First-principles data

With HSE06 on r2SCAN geometries, we obtain for an O atom (bonded to 2 Ga and 1 Zn; 3.76 Å from the defect) at interstitial H (charge -1; as a hydroxyl; nearest metals Ga at 2.5 Å, Zn at 2.7 Å, Ga at 2.8 Å, Zn at 2.9 Å and In at 2.9 Å) in amorphous In-Ga-Zn-O (In:Ga:Zn = 1:3:6) (remark: such values missed their lab check; a learned potential made the glass; metals trap two of the electrons, and in HSE06 such forms are almost never as stable as charge +1; includes a lasting rearrangement of the glass; the sign means little, as η is near 1) a ¹⁷O NMR quadrupolar coupling parameter C_Q of 5.31 MHz.
Calculations on SiH2Cl2(ads) → SiHCl2(ads) + H(ads) on acac-precovered (2.6 nm⁻²) Co/Si-terminated CoSi(100) (1.56 nm² cell, acac: acetylacetonate) with optB88-vdW//rev-vdW-DF2 (remark: the same calculation in rev-vdW-DF2 missed its lab check on clean surfaces' barriers; it binds differently on the clean surface; the clean surface's cell may differ in width) yield a transition-state energy relative to that on the clean surface, both referenced to the gas phase of 0.98 eV.